DFT results

rutile MoO₂ (P4₂/mnm); r2SCAN+U; Mo 4d PDOS at E_F (states/eV/Mo atom) 0.17; O 2p PDOS at E_F (states/eV/O atom) 0.053
CrFeO₈P₂ (R3); r2SCAN+U; E_above_hull 44 meV/atom; ρ 3.53 g/cm^3
AlMg₃Pd₂Y₃ (P-62m); DFT-r2SCAN; width of the energy range where the principal components of Re ε differ in sign 0.00 eV; average interband ε₂ between 800 and 2500 nm 38
Ag₅Ba₆In (Immm); DFT-r2SCAN; 450 nm reflectance 50 %; 550 nm reflectance 34 %; 633 nm reflectance 28 %; 650 nm reflectance 31 %
Fe₄Ni₇Pt (P-1); DFT-r2SCAN; mean atomic volume 11 A^3/atom
AuMgRbTe₂ (Cmme); r2SCAN+rVV10; energy separation between the two highest valence bands 0.00 eV
Sr2Mg12Ga7 (P-3); DFT-r2SCAN; calculated energy band gap 0.0 eV
O₇P₂Rb₂Yb (C2/c); DFT-r2SCAN; d_NN(P–O) 1.51 Å; d_NN(Yb–O) 2.36 Å; d_NN(Rb–O) 2.85 Å
Ba₂Cu₂PSb (P-6m2); r2SCAN+rVV10; Ba 5d PDOS at E_F (states/eV/Ba atom) 0.27; Cu 3d PDOS at E_F (states/eV/Cu atom) 0.039; Sb 5s PDOS at E_F (states/eV/Sb atom) 0.002; Sb 5p PDOS at E_F (states/eV/Sb atom) 0.21; P 3p PDOS at E_F (states/eV/P atom) 0.029
HfAu2Zn (P4/mmm); DFT-r2SCAN; average QTAIM charge of Hf 1.62 e; average QTAIM charge of Au -1.07 e; average QTAIM charge of Zn 0.52 e
AuK₃Sn₄ (Pmmn); DFT-r2SCAN; energy separation between the two highest valence bands 0.00 eV
Na2DyYS4 (P2/m); r2SCAN shifted to the HSE06 gap; n_∞ 2.21; high-frequency dielectric constant ε_∞ 4.88; refractive index n (λ = 589 nm) 2.31; long-wavelength birefringence 0.110; Δn(589 nm) 0.136; Abbe coefficient 16